Simulation summary

Within r²SCAN, Ti8ON3 (space group C2/m) is found to have a spread of the superconducting gap over the Fermi surface in r2SCAN, with any correction for spin-orbit coupling of 32 %, a London penetration depth without defects of 80 nm, a coherence length without defects in r2SCAN, with any correction for spin-orbit coupling of 19 nm, a product of λ and the phonons' mean square energy in r2SCAN, with any correction for spin-orbit coupling of 900 meV² and a logarithmic mean energy of the phonons that couple in r2SCAN, with any correction for spin-orbit coupling of 25.9 meV. Within r²SCAN, rock-salt ScSe (space group Fm-3m) is found to have a spread of the superconducting gap over the Fermi surface in r2SCAN, with any correction for spin-orbit coupling of 62 %, a London penetration depth without defects of 51 nm, a coherence length without defects in r2SCAN, with any correction for spin-orbit coupling of 31 nm and a logarithmic mean energy of the phonons that couple in r2SCAN, with any correction for spin-orbit coupling of 8.0 meV.